We ran r2SCAN on hexagonal Ca₂Pd₆Si₃ (P6̄2m, #189) and found that its Pd–Si nearest-neighbor distance is 2.38 Å and its Ca–Pd nearest-neighbor distance is 2.97 Å. When monoclinic NaGd₂TaO₆ (P2₁/c, #14) is calculated with r2SCAN, the Ta–O nearest-neighbor distance is 1.97 Å, the Na–O nearest-neighbor distance is 2.24 Å and the Gd–O nearest-neighbor distance is 2.26 Å. When orthorhombic Mg₂Zn₅Ga₃ (Ibam, #72) is calculated with r2SCAN, the Zn–Ga nearest-neighbor distance is 2.42 Å and the Mg–Zn nearest-neighbor distance is 2.94 Å. When tetragonal Ti₂NiRuSb₂ (I4̄2d, #122) is calculated with r2SCAN, the Ni–Sb nearest-neighbor distance is 2.56 Å and the Ti–Ru nearest-neighbor distance is 2.59 Å. We ran r2SCAN on monoclinic KHg(BC₃N₃)(CN) (P2₁/c, #14) and found that its C–N nearest-neighbor distance is 1.16 Å, its B–C nearest-neighbor distance is 1.56 Å, its Hg–C nearest-neighbor distance is 2.11 Å and its K–N nearest-neighbor distance is 2.82 Å. When orthorhombic Na₃ReBr₈ (C222, #21) is calculated with r2SCAN+rVV10, the Re–Br nearest-neighbor distance is 2.50 Å and the Na–Br nearest-neighbor distance is 2.79 Å. We ran r2SCAN+rVV10 on monoclinic C₂H₃CuN₄ (P2₁/c, #14) and found that its N–H nearest-neighbor distance is 1.01 Å, its C–H nearest-neighbor distance is 1.08 Å, its C–N nearest-neighbor distance is 1.32 Å and its Cu–N nearest-neighbor distance is 1.93 Å. We ran r2SCAN on tetragonal LaOSe (I4/mmm, #139) and found that its La–O nearest-neighbor distance is 2.42 Å and its nearest-neighbour Se–Se distance is 3.00 Å. We ran r2SCAN on orthorhombic MgZr₅Ir₆ (Immm, #71) and found that its Zr–Ir nearest-neighbor distance is 2.77 Å and its Mg–Ir nearest-neighbor distance is 2.80 Å. When hexagonal Mg₂Mn₃O₈ (P6₃mc, #186) is calculated with r2SCAN+U, the Mn–O nearest-neighbor distance is 1.86 Å and the Mg–O nearest-neighbor distance is 1.92 Å. We ran r2SCAN on monoclinic ZnIn₆Bi (C2/m, #12) and found that its Zn–In nearest-neighbor distance is 2.99 Å, its nearest-neighbour In–In distance is 3.02 Å and its Zn–Bi nearest-neighbor distance is 3.05 Å. We ran r2SCAN on Bi(SO3)F (P21/m) and found that its S–O nearest-neighbor distance is 1.53 Å and its Bi–F nearest-neighbor distance is 2.15 Å. When rhombohedral Li₂SnGeBr₆ (R3, #146) is calculated with r2SCAN+rVV10, the Ge–Br nearest-neighbor distance is 2.59 Å, the Li–Br nearest-neighbor distance is 2.61 Å and the Sn–Br nearest-neighbor distance is 2.79 Å. When LaY4As5 (C2/m) is calculated with r2SCAN+rVV10, the Y–As nearest-neighbor distance is 2.89 Å and the La–As nearest-neighbor distance is 3.00 Å. When orthorhombic Sc₄C₂S (Cmcm, #63) is calculated with r2SCAN, the Sc–C nearest-neighbor distance is 2.27 Å and the Sc–S nearest-neighbor distance is 2.59 Å. We ran r2SCAN+rVV10 on Cs2ThBr4F2 (C2/m) and found that its Th–F nearest-neighbor distance is 2.14 Å, its Th–Br nearest-neighbor distance is 2.89 Å and its Cs–F nearest-neighbor distance is 3.02 Å.